DFT results

When a (001) film of ordered Sn<sub>0.5</sub>Ge<sub>0.5</sub>O<sub>2</sub> (approximately 8 Å in thickness, {101}-oriented in the parent tetragonal frame, sulfur in place of the outermost oxygen) is calculated with hybrid DFT (HSE06), the electron affinity is 5.57 eV.